a-In2O3-Al2O3-SnO2 (26.4 mol% Al2O3 and 18.2 mol% SnO2, balance In2O3)
functional: r2SCAN+rVV10
remark: a learned potential made the glass
gravimetric density: 5.911 g cm⁻³
E-modulus: 120 GPa
avg. CN of cations: 5.29
average nearest-neighbor bond length: 2.057 Å
formation energy: -2.19 eV per atom

B18Co65P17 metallic glass
functional: r2SCAN meta-GGA
remark: a learned potential made the glass
gravimetric density: 7.607 g cm⁻³
mean coordination number: 11.2
average nearest-neighbor bond length: 2.374 Å
formation energy: -0.120 eV per atom

a-Ge26Se74
functional: r2SCAN+rVV10
remark: a learned potential made the glass
gravimetric density: 4.145 g cm⁻³
E-modulus: 13.4 GPa
mean coordination number: 2.52
average nearest-neighbor bond length: 2.375 Å
formation energy: -0.152 eV per atom

a-SiO2-Y2O3-Al2O3 (25.9 mol% Y2O3 and 14 mol% Al2O3, balance SiO2)
functional: HSE06 hybrid DFT
remark: a learned potential made the glass
computed energy gap including band tails: 5.67 eV

a-Si0.79N0.14H0.07 (ρ = 2.344 g/cm³)
functional: r2SCAN+rVV10
remark: a learned potential made the glass
E-modulus: 117 GPa
average nearest-neighbor bond length: 2.220 Å
formation energy: -0.00120 eV per atom
pressure (p): -0.54 GPa

a-Hf0.62Si0.38OxNy (N/(N+O) = 0.5)
functional: r2SCAN with HSE06's shift
remark: a learned potential made the glass
computed Tauc gap: 3.72 eV
refractive index at 633 nm: 2.196

a-Sn0.36In0.35Zn0.29O1.535
functional: r2SCAN+rVV10
remark: a learned potential made the glass
gravimetric density: 6.571 g cm⁻³
E-modulus: 112 GPa
avg. CN of cations: 5.47
average nearest-neighbor bond length: 2.097 Å
formation energy: -1.72 eV per atom

B12Co70P18 metallic glass
functional: r2SCAN meta-GGA
remark: a learned potential made the glass
gravimetric density: 7.812 g cm⁻³
mean coordination number: 11.5
average nearest-neighbor bond length: 2.407 Å
formation energy: -0.116 eV per atom

a-Ta2O5-SiO2-TiO2 (31.4 mol% SiO2 and 25.7 mol% TiO2, balance Ta2O5)
functional: r2SCAN meta-GGA
remark: a learned potential made the glass
static relative permittivity ε_r: 14.1

amorphous Al2O3/TiO2-doped HfO2 (11.7 mol% Al2O3 and 8.9 mol% TiO2)
functional: r2SCAN with HSE06's shift
remark: a learned potential made the glass
computed Tauc gap: 4.60 eV
refractive index at 633 nm: 2.037

B17Ta49Ti34 metallic glass
functional: r2SCAN meta-GGA
remark: a learned potential made the glass
gravimetric density: 11.13 g cm⁻³
mean coordination number: 12.0
average nearest-neighbor bond length: 2.827 Å
formation energy: -0.0466 eV per atom

amorphous Ag13Te60S27
functional: r2SCAN with HSE06's shift
remark: a learned potential made the glass
refractive index at 1550 nm: 4.621

B33Fe67 metallic glass
functional: r2SCAN meta-GGA
remark: a learned potential made the glass
gravimetric density: 7.070 g cm⁻³
mean coordination number: 11.8
average nearest-neighbor bond length: 2.386 Å
formation energy: -0.0296 eV per atom

a-Zn0.78Mg0.22O
functional: r2SCAN with HSE06's shift
remark: a learned potential made the glass
refractive index at 633 nm: 1.981

a-As40Ge13Se39Te8
functional: r2SCAN meta-GGA
remark: a learned potential made the glass
static relative permittivity ε_r: 11.8

a-Ge32Sb27Se14Te27
functional: r2SCAN+rVV10
remark: a learned potential made the glass
gravimetric density: 5.559 g cm⁻³
E-modulus: 30.4 GPa
mean coordination number: 3.01
average nearest-neighbor bond length: 2.689 Å
formation energy: 0.0238 eV per atom

a-As41Ge5S46.4Te7.6
functional: HSE06 hybrid DFT
remark: a learned potential made the glass
computed gap without tail states: 2.34 eV

a-As31In17Se23Te29
functional: r2SCAN meta-GGA
remark: a learned potential made the glass
static relative permittivity ε_r: 19.2

amorphous Al45B27Si23Ba5 oxide
functional: r2SCAN+rVV10
remark: a learned potential made the glass
gravimetric density: 2.639 g cm⁻³
E-modulus: 65.3 GPa
avg. CN of cations: 4.11
average nearest-neighbor bond length: 1.787 Å
formation energy: -2.97 eV per atom

a-Al2O3-SnO2-In2O3 (29.9 mol% Al2O3 and 19.4 mol% In2O3, balance SnO2)
functional: r2SCAN+rVV10
remark: a learned potential made the glass
gravimetric density: 5.586 g cm⁻³
E-modulus: 130 GPa
avg. CN of cations: 5.39
average nearest-neighbor bond length: 2.005 Å
formation energy: -2.30 eV per atom

amorphous Zr65Hf21Nb14 oxide
functional: r2SCAN with HSE06's shift
remark: a learned potential made the glass
computed Tauc gap: 4.42 eV
refractive index at 633 nm: 2.197

amorphous Ge31Si5Se56.3Te7.7
functional: HSE06 hybrid DFT
remark: a learned potential made the glass
computed gap without tail states: 2.09 eV

a-Ti0.5Zr0.3Hf0.2O2
functional: r2SCAN+rVV10
remark: a learned potential made the glass
gravimetric density: 5.581 g cm⁻³
E-modulus: 129 GPa
avg. CN of cations: 6.02
average nearest-neighbor bond length: 2.035 Å
formation energy: -3.50 eV per atom

a-Si0.52B0.42C0.06 (ρ = 2.485 g/cm³)
functional: r2SCAN+rVV10
remark: a learned potential made the glass
E-modulus: 170 GPa
average nearest-neighbor bond length: 2.039 Å
formation energy: 0.313 eV per atom
pressure (p): -0.095 GPa